Computed values

Q: What does r²SCAN on PBEsol geometries give for antimony replacing copper at the 60-degree (1/2)⟨110⟩ dislocation in cubic Cu (copper) [Fm-3m, no. 225] (b = 1/2⟨110⟩, ξ ∥ ⟨110⟩, (111) glide plane, defect repeated periodically every 7.6 Å along the line) (remark: this method missed its lab check)?
A: The E_b to the dislocation, positive if attractive is 0.47 eV.

Task: estimate the GGA-PBEsol result for magnesium replacing tungsten at the pure screw (1/2)⟨111⟩ dislocation in cubic W (wolfram) [Im-3m, no. 229] (1/2⟨111⟩ dislocation, line along ⟨111⟩, one defect every 8.2 Å along the dislocation) (remark: the same calculation in r2SCAN missed its lab check).
Answer: E_b to the dislocation, positive if attractive 0.43 eV

Task: estimate the HSE06 on r²SCAN geometries result for Ga substituting for As at the core of the Ga-core 30° Shockley partial of cubic GaAs (gallium monoarsenide) [F-43m, no. 216] (Burgers vector 1/6⟨112⟩, line along ⟨110⟩, glide plane (111), core structure: glide set, with its core atoms paired along the line, one defect per 16.0 Å of line) (remark: the same calculation in r2SCAN missed its lab check in Si).
Answer: binding energy to the dislocation (positive = attractive) for a mid-gap Fermi level, charge state 0 at the core and -1 in the bulk 0.87 eV, binding energy to the dislocation in charge state 0 (positive = attractive) 1.22 eV, binding energy to the dislocation in charge state -1 (positive = attractive) 0.46 eV and binding energy to the dislocation in charge state -2 (positive = attractive) 0.24 eV

Task: estimate the GGA-PBEsol result for Zr on Ru's site at the basal ⟨a⟩ edge dislocation in Ru [P63/mmc] (Burgers vector 1/3⟨11-20⟩, line along ⟨1-100⟩, glide plane (0001), one defect per 9.3 Å of line) (remark: the same calculation in r2SCAN missed its lab check in other metals).
Answer: E_b to the dislocation, positive if attractive 2.12 eV

Q: What does HSE06 on r²SCAN geometries give for Ti substituting for Si at the interstitial-type Frank partial in cubic Si (elemental silicon) [Fd-3m, no. 227] (Burgers vector 1/3⟨111⟩, line along ⟨110⟩, fault plane (111), core structure: 5/7 ring, with every atom fourfold, one defect per 15.4 Å of line) (remark: the same calculation in r2SCAN missed its lab check)?
A: The binding energy to the dislocation (positive = attractive) at a Fermi level 0.19 eV above the VBM is 1.84 eV and the binding energy to the dislocation (positive = attractive) at a Fermi level 0.8 eV above the VBM is 1.84 eV.

Task: estimate the r²SCAN result for lithium interstitial at the 30° Shockley partial in cubic Ge (germanium) [Fd-3m, no. 227] (Burgers vector 1/6⟨112⟩, line along ⟨110⟩, glide plane (111), core structure: glide set, with its core atoms paired along the line, one defect per 16.1 Å of line) (remark: this method missed its lab check in Si).
Answer: binding energy to the dislocation in charge state +1 (positive = attractive) 0.37 eV

Task: estimate the dielectric-dependent r²SCAN hybrid on r²SCAN geometries result for Ga substituting for Si at the 90° Si-core basal Shockley partial in hexagonal SiC (carborundum) [P6_3mc, no. 186] (4H polytype, Burgers vector 1/3⟨1-100⟩, line along ⟨11-20⟩, glide plane (0001), core structure: glide set, with the double-period reconstruction, one defect per 12.3 Å of line) (remark: the same calculation in r2SCAN missed its lab check in Si).
Answer: binding energy to the dislocation in charge state -1 (positive = attractive) 0.56 eV

Q: What does r²SCAN give for Sb substituting for Te at an undissociated screw dislocation in cubic CdTe (cadmium(II) telluride) [F-43m, no. 216] (Burgers vector 1/2⟨110⟩, line along ⟨110⟩, core structure: shuffle set, in the middle of a six-membered ring, one defect per 18.5 Å of line) (remark: this method missed its lab check in Si; the core shifts or is rebuilt, so it depends on the defects' spacing)?
A: The binding energy to the dislocation (positive = attractive) for a mid-gap Fermi level, charge state +1 at the core and -1 in the bulk is 0.17 eV, the binding energy to the dislocation in charge state +1 (positive = attractive) is 1.18 eV, the binding energy to the dislocation in charge state 0 (positive = attractive) is 0.37 eV and the binding energy to the dislocation in charge state -1 (positive = attractive) is 0.10 eV.

Q: What does HSE06 on r²SCAN geometries give for V_In at an undissociated perfect screw dislocation in cubic InP (indium monophosphide) [F-43m, no. 216] (Burgers vector 1/2⟨110⟩, line along ⟨110⟩, core structure: glide set, reconstructed with a double period, one defect per 16.7 Å of line) (remark: the same calculation in r2SCAN missed its lab check in Si; a neighbour fills the vacancy at the core or in the bulk)?
A: The binding energy to the dislocation (positive = attractive) at a Fermi level 0.55 eV above the VBM is 1.62 eV and the binding energy to the dislocation (positive = attractive) at a Fermi level 1.25 eV above the VBM is 1.66 eV.

Q: What does r²SCAN on PBEsol geometries give for molybdenum interstitial at a screw dislocation with Burgers vector b = 1/2⟨111⟩ in cubic Mo (molybdenum) [Im-3m, no. 229] (1/2⟨111⟩ dislocation, line along ⟨111⟩, one defect every 8.1 Å along the dislocation) (remark: this method missed its lab check in other metals; may not be converged with the cell's size)?
A: The E_b to the dislocation, positive if attractive is 2.82 eV.

Q: What does GGA-PBEsol give for Al-site Ru impurity at the edge dislocation (b = 1/2⟨110⟩) in cubic Al (aluminium) [Fm-3m, no. 225] (b = 1/2⟨110⟩, ξ ∥ ⟨112⟩, (111) glide plane, defect repeated periodically every 9.8 Å along the line) (remark: the same calculation in r2SCAN missed its lab check)?
A: The E_b to the dislocation, positive if attractive is 0.21 eV.

Q: What does RPBE on PBEsol geometries give for Hf on Rh's site at the 1/2⟨110⟩ 60° dislocation in Rh [Fm-3m] (Burgers vector 1/2⟨110⟩, line along ⟨110⟩, glide plane (111), one defect per 8.0 Å of line) (remark: the same calculation in r2SCAN missed its lab check in other metals)?
A: The E_b to the dislocation, positive if attractive is 0.60 eV.

Q: What does GGA-PBEsol give for Ir-site Sc impurity at the edge dislocation (b = 1/2⟨110⟩) in cubic Ir (iridium) [Fm-3m, no. 225] (b = 1/2⟨110⟩, ξ ∥ ⟨112⟩, (111) glide plane, defect repeated periodically every 9.4 Å along the line) (remark: the same calculation in r2SCAN missed its lab check in other metals)?
A: The E_b to the dislocation, positive if attractive is 0.95 eV.

Task: estimate the HSE06 on r²SCAN geometries result for Al substituting for Ga at a c-type threading screw dislocation (TSD) in hexagonal GaN (gallium mononitride) [P6_3mc, no. 186] (screw dislocation, b = [0001], line parallel to b, lowest-energy core configuration found, 1 defect per 10.4 Å of dislocation length) (remark: the same calculation in r2SCAN missed its lab check in Si).
Answer: binding energy to the dislocation (positive = attractive) at a Fermi level 1.36 eV above the VBM 0.09 eV and binding energy to the dislocation (positive = attractive) at a Fermi level 3.07 eV above the VBM 0.09 eV

Task: estimate the r²SCAN on RPBE geometries result for chromium replacing iron at the pure screw (1/2)⟨111⟩ dislocation in cubic Fe (elemental iron) [Im-3m, no. 229] (1/2⟨111⟩ dislocation, line along ⟨111⟩, one defect every 7.4 Å along the dislocation) (remark: this method missed its lab check; relaxed with another moment than this method's; only the best place tried, as it's hardly bound or is repelled; functionals differ widely in iron).
Answer: E_b to the dislocation, positive if attractive -0.05 eV

Task: estimate the RPBE on PBEsol geometries result for Ta-site Ge impurity at the edge dislocation (b = 1/2⟨111⟩) in cubic Ta (elemental tantalum) [Im-3m, no. 229] (b = 1/2⟨111⟩, ξ ∥ ⟨112⟩, (110) glide plane, defect repeated periodically every 8.0 Å along the line) (remark: the same calculation in r2SCAN missed its lab check).
Answer: E_b to the dislocation, positive if attractive 0.77 eV

Task: estimate the r²SCAN on RPBE geometries result for H_i at the pure edge dislocation, b = (1/2)⟨110⟩, in cubic Ni (nickel) [Fm-3m, no. 225] (b = 1/2⟨110⟩, ξ ∥ ⟨112⟩, (111) glide plane, defect repeated periodically every 8.7 Å along the line) (remark: this method missed its lab check; may be wrong, to judge by measurements).
Answer: E_b to the dislocation, positive if attractive 0.16 eV

Q: What does GGA-PBEsol give for Mg substituting for Ti at an ⟨a⟩-type edge dislocation on the prismatic plane in hexagonal Ti (titanium) [P6_3/mmc, no. 194] (dislocation with 1/3⟨11-20⟩ Burgers vector on the (1-100) slip plane, line sense along [0001], supercell length 9.2 Å per defect along the line) (remark: the same calculation in r2SCAN missed its lab check in other metals)?
A: The E_b to the dislocation, positive if attractive is 0.22 eV.